Simulation summary

RPBE on r2SCAN geometries run on V on Ru's site in amorphous Ru80P20, mean over sites (remark: not checked against measurements; a learned potential made the glass; sites were chosen for an easy hop of the host's atom) finished: binding energy to a neighbouring Ru vacancy (positive if they attract) = -0.01 eV, barrier to hop into a neighbouring Ru vacancy = 0.68 eV